Computed values

## ordered GeS$_{0.5}$Se$_{0.5}$ [P3m1], neutral vacant selenium site (VSe) (site 3 of 3), 48-atom cell, from the pure elements
optPBE-vdW results
remark: doubtful: it includes the strain energy of another functional's geometry
ΔE$_f$: 1.95 eV

## Br$_4$CdNa$_2$ [Cmmm], neutral cadmium self-interstitial (Cd$_{i}$), 28-atom cell, from the pure elements
HSE06 results
remark: doubtful: it includes the strain energy of another functional's geometry
ΔE$_f$: 1.56 eV

## Al$_2$Cu$_3$Pt$_2$ [R3m], neutral vacant copper site (VCu) (next to 6 Al and 6 Cu), 28-atom cell, from the pure elements
r2SCAN+D3(BJ)-ATM results
remark: doubtful: it includes the strain energy of another functional's geometry
ΔE$_f$: 1.17 eV

## Ga6PSb5 [P3m1], neutral Ga vacancy (site 4 of 6), 36-atom cell, from the pure elements
vdW-DF2 results
remark: doubtful: it includes the strain energy of another functional's geometry
ΔE$_f$: 0.40 eV

## CuIn [P6$_3$/mmc], neutral copper-on-indium antisite defect (CuIn), 24-atom cell, Cu-rich
optB88-vdW results
remark: doubtful: it includes the strain energy of another functional's geometry
ΔE$_f$: 0.40 eV

## Ca$_2$NSrZn [P4/mmm], neutral nitrogen self-interstitial (N$_{i}$), 30-atom cell, from the pure elements
HSE06 results
remark: doubtful: it includes the strain energy of another functional's geometry
ΔE$_f$: -0.95 eV

## Zr4IrGa [I422], neutral Zr vacancy, 24-atom cell, from the pure elements
rev-vdW-DF2 results
remark: doubtful: it includes the strain energy of another functional's geometry
ΔE$_f$: 3.12 eV

## BiGe$_2$Te$_3$Y$_6$ [C2/m], neutral bismuth-on-germanium antisite defect (BiGe), 36-atom cell, from the pure elements
optB88-vdW results
remark: doubtful: it includes the strain energy of another functional's geometry
ΔE$_f$: 0.41 eV

## BeCdSSe [P3m1], neutral vacant sulfur site (VS), 36-atom cell, from the pure elements
mBEEF results
remark: doubtful: it includes the strain energy of another functional's geometry
ΔE$_f$: 3.09 eV

## AlCd$_3$InO$_6$ [R3m], neutral vacant oxygen site (VO) (site 6 of 6), 33-atom cell, from the pure elements
PBEsol results
ΔE$_f$: 3.37 eV

## Cd$_2$HgSe$_3$ [P2$_1$], neutral vacant selenium site (VSe) (site 2 of 3), 24-atom cell, from the pure elements
r2SCAN+D3(BJ)-ATM results
remark: doubtful: it includes the strain energy of another functional's geometry
ΔE$_f$: 1.97 eV

## In$_3$La$_3$NiPt$_2$ [P31m], neutral nickel self-interstitial (Ni$_{i}$), 27-atom cell, from the pure elements
r2SCAN+rVV10 results
ΔE$_f$: 1.25 eV